[DFT (r2SCAN)] Ag4Pd5Pt in P4/mmm, (110) slab, film thickness 3.9 Å: calculated E_gap = 0.00 eV
[optB88-vdW] AgAuPd in C2, (100) slab, film thickness 9.2 Å: calculated E_gap = 0.00 eV
[hybrid DFT (HSE06)] ordered NiGe0.25Si0.75 in Cmc21: electronic DOS in a window of about ±0.4 eV centered on the Fermi energy = 0.200 states/eV per atom
[MACE-MPA-0 (machine-learned potential)] zinc silicate-V in Imma, In-for-Zn substitution (InZn) (site 2 of 3), 1/8 substitution: substitution energy = 0.74 eV
[PBEsol+DMFT] layered MoLiO2 in R-3m, (10-10) slab, film thickness 8.0 Å: maximum long-time d-shell magnetic moment in the paramagnetic phase = 0.369 μB, max. d-shell μ_inst = 1.809 μB, m*/m_band = 1.268
[DFT (PBEsol)] Ni8HfMg3 in Cm, neutral Ni-on-Mg antisite (NiMg) (next to 3 Hf, 1 Mg and 12 Ni), pure-element reservoirs, 36-atom supercell: formation energy = 0.60 eV
[r²SCAN-L] Rh2MoZr3 in P4/mmm: electronic DOS in a window of about ±0.4 eV centered on the Fermi energy = 0.699 states/eV per atom
[DFT (r2SCAN)] InScSe2 in R3m, (11-20) slab, film thickness 9.6 Å: ionization energy = 4.82 eV
[r²SCAN+SOC] ZrPt6Zn5 in C2/m, neutral Zn vacancy (site 1 of 3), 36-atom cell (remark: doubtful): electronic DOS in a window of about ±0.4 eV centered on the Fermi energy = 0.250 states/eV per atom
[SCAN+rVV10] sphalerite zinc selenide, Zr-for-Zn substitution (ZrZn), 1/16 substitution: net spin magnetic moment per cell = 1.926 μB, maximum local spin moment = 1.148 μB
[DFT (PBEsol)] In3Te in Pnma, (110) surface, 8.8 Å film: surface formation energy = 0.33 J m-2
[DFT (r2SCAN)] Al5Co4Ru in P4/mmm: unit-cell parameter a = 2.863 Å, cell length c = 14.28 Å, density = 6.691 g/cm³, average nearest-neighbor distance ⟨d_NN⟩ = 2.466 Å, shortest interatomic distance d_min = 2.447 Å
[DFT (PBEsol)] Sc2Ge2Se5 in Cm: formation energy from the elements = -1.03 eV/atom
[DSH] In3AlN4 in Pm, B substituting for Al (site 1 of 2), 1 in 4: calculated widest gap in the density of states around E_F = 1.407 eV, calculated HOMO-LUMO gap = 1.407 eV
[DFT (r2SCAN)] stannous chloride in C2/m, neutral Sn self-interstitial (Sn_i), Cl-rich case, periodic cell with 27 atoms (remark: doubtful: it includes the strain energy of another functional's geometry): formation energy = 4.63 eV
[DFT (r2SCAN)] Pd2Co7Fe3 in Pmmm, neutral Pd-on-Fe antisite (PdFe) (next to 8 Co and 4 Fe), pure-element reservoirs, 36-atom supercell: formation energy = 0.11 eV
[hybrid DFT (HSE06)] Au3Sb2 in Ibam, (010) slab, film thickness 11.3 Å (remark: doubtful: it includes the strain energy of another functional's geometry): surface formation energy = 0.37 J m-2
[r²SCAN+rVV10] AlAgCo2 in P3m1, (11-20) slab, film thickness 6.7 Å (remark: doubtful: it includes the strain energy of another functional's geometry): surface formation energy = 1.63 J m-2
[DFT (r2SCAN)] AlNi2Hf2Sb in I-42d: V/N = 17.9 Å^3/atom
[DFT (PBEsol)] Zn5Sc4Ca in P4/mmm, (101) slab, film thickness 9.9 Å: electronic DOS in a window of about ±0.2 eV centered on the Fermi energy = 1.077 states/eV per atom
[DFT (PBEsol)] La3CoAl3Si2, (10-10) film, about 12 Å thick (on the ordered crystal's own axes), with Sc for the outermost La: average nearest-neighbor distance ⟨d_NN⟩ = 2.619 Å, thickness between the outermost atoms = 10.16 Å, minimum distance d_min from a substitution site to any atom in the rest of the slab = 2.574 Å
[DFT (r2SCAN)] LaY2Ni4Zn2 in C2/m, Sc substituting for Y, 1 in 8: electronic DOS in a window of about ±0.4 eV centered on the Fermi energy = 0.658 states/eV per atom
[r²SCAN+D3(BJ)] MoW2S4Te2 in Cm: conduction-band effective mass = 0.66 mₑ
[hybrid DFT (HSE06)] SnMnSe4, free-standing 2D crystal: E_vac − E_F = 5.68 eV
[r²SCAN+rVV10] tungsten dioxide in Fm-3m, (110) slab, film thickness 8.6 Å: E_vac − E_F = 4.21 eV; vs experimental value: WO2 (P21/c): work function 4.95 eV
[r²SCAN+rVV10] NiTi2O5 in Cmcm, (001) surface, 4.9 Å film: magnetic moment = 0.25 μB per atom
[DFT (PBEsol)] Al5N3O3 in Pmm2, P substituting for O (2-fold site), 1 in 12: net spin magnetic moment per cell = 1 μB, maximum local spin moment = 0.404 μB
[HSE06+D3(BJ)] SnTi2ZrSe8 in P2/m, free-standing 2D crystal, 1 ML: calculated direct band gap = 0.835 eV
[DFT (r2SCAN)] AgAuTa in P4/nmm, (110) slab, film thickness 4.0 Å: electronic DOS in a window of about ±0.2 eV centered on the Fermi energy = 0.537 states/eV per atom
[r²SCAN+D4] GaSiP in Cm: V/N = 20.0 Å^3/atom
[MS-B86bl] Ni5Pt2Fe2 in C2/m (remark: doubtful: it includes the strain energy of another functional's geometry): formation energy from the elements = -0.09 eV/atom
[SevenNet-l3i5 (machine-learned potential)] Pb3ZnS4 in Pm-3m: Debye characteristic temperature from elastic data = 231.3 K